According to the learned potential PET-MAD, at its own relaxed structure and not DFT's, LiCu₂S₂ (R3m) has a volume V after geometry optimisation with a machine-learned force field of 15.56 A^3/atom, a MLIP formation energy (MLIP-relaxed structures) of -0.608 eV per atom and a MLIP energy above competing phases (MLIP-relaxed structures) of 37 meV atom⁻¹. According to the learned potential PET-OMATPES, at its own relaxed structure and not DFT's, ReNi₄Ir₂As₂ (Cmcm) has a volume V after geometry optimisation with a machine-learned force field of 12.87 A^3/atom, a MLIP formation energy (MLIP-relaxed structures) of -0.045 eV per atom and a MLIP energy above competing phases (MLIP-relaxed structures) of 209 meV atom⁻¹. According to the learned potential PET-MAD, at its own relaxed structure and not DFT's, SrCuO₃ (Pm-3m) has a volume V after geometry optimisation with a machine-learned force field of 11.27 A^3/atom, a MLIP formation energy (MLIP-relaxed structures) of -1.533 eV per atom and a MLIP energy above competing phases (MLIP-relaxed structures) of 123 meV atom⁻¹. According to the learned potential PET-MAD, at its own relaxed structure and not DFT's, Li₅SbO (C2/m) has a volume V after geometry optimisation with a machine-learned force field of 16.43 A^3/atom, a MLIP formation energy (MLIP-relaxed structures) of -1.148 eV per atom and a MLIP energy above competing phases (MLIP-relaxed structures) of 132 meV atom⁻¹.